DFT results

r2SCAN run on FeCo2Al8 (space group Immm) finished: mean atomic volume = 13.6 Å3/atom
r2SCAN run on LaCu3S3 (space group R-3) finished: mean atomic volume = 18.8 Å3/atom